Crystal	Space group	Method	Result
monoclinic BeBO$_{2}$F	Cc	DFT (PBE)	ρ 2.64 g/cm³; cohesive energy 6.18 eV atom⁻¹
CsK	Fm-3m	DFT (PBE)	net spin moment 0.00 μ_B/atom
rhombohedral K$_{2}$CoPdF$_{6}$	R$\bar{3}$	r2SCAN+U	ρ 4.13 g/cm³
epsilon-FeO(OH)	Pmn21	a study of an altermagnet's splitting in HSE06 (with r2SCAN+U's k-mesh correction)	average altermagnetic spin splitting (HSE06) 0.102 eV
monoclinic NaY$_{2}$InTe$_{4}$	C2/m	HSEsol	calculated E$_{g}$^dir 1.44 eV; ρ 5.38 g/cm³
RuVAsO6	P42nm	DFT (r2SCAN)	maximum atomic magnetic moment μ$_{max}$ 0.88 μ_B; saturation magnetisation μ_0M_s 0.00 T; magnitude of the spin polarisation of the Fermi-level density of states 100 %
rhombohedral Sr$_{2}$Pb(PO$_{4}$)$_{2}$	R$\bar{3}$m	r2SCAN+rVV10	formation enthalpy -2.85 eV atom⁻¹
orthorhombic TlYCo$_{2}$O$_{6}$	Pmc2$_{1}$	r2SCAN+U	ρ 8.18 g/cm³